| Formula | Space group | System | Functional | Result |
|---|---|---|---|---|
| SnGeSi$_4$ | Imm2, orthorhombic | - | SevenNet-l3i5 (machine-learned potential) | cell volume per atom 23.2 Å³/atom |
| NiFe | - | (110) film, about 10 Å thick, with Mn for the outermost Fe | WC | net magnetic moment μ 1.84 μB per atom |
| In$_4$P$_3$As | I$\bar{4}$2m, tetragonal | - | r²SCAN | calculated largest spacing between adjacent energy levels near the Fermi level 0.788 eV; calculated energy gap between occupied and unoccupied states 0.788 eV |
| Pb$_2$SeTe (110) | P4mm, tetragonal | 12.7 Å thin film | PET-MAD-S 1.6 (machine-learned potential) | surface energy 0.15 J/m^2 |